{"formula": "monoclinic TiAl7", "sg": "C2/m", "case": "neutral Al vacancy (site 4 of 4), 32-atom supercell", "xc": "DFT (PBEsol)", "mean outward shift of the defect site's first shell of neighbours [Å]": 0.000, "largest shift of a host atom [Å]": 0.071}
{"formula": "trigonal ScHfN", "sg": "P3m1", "case": "neutral Hf vacancy, 27-atom supercell", "xc": "r2SCAN meta-GGA", "mean outward shift of the defect site's first shell of neighbours [Å]": 0.139, "largest shift of a host atom [Å]": 0.140}
{"formula": "tetragonal MgRuCo2C", "sg": "P4/mmm", "case": "neutral Mg vacancy, 30-atom supercell", "xc": "DFT (PBEsol)", "mean outward shift of the defect site's first shell of neighbours [Å]": -0.059, "largest shift of a host atom [Å]": 0.184}
{"formula": "tetragonal Ti2WNi", "sg": "P4/mmm", "case": "neutral W vacancy, 32-atom supercell", "xc": "r2SCAN meta-GGA", "remark": "doubtful: a label or description may not fit the structure that was computed", "mean outward shift of the defect site's first shell of neighbours [Å]": -0.044}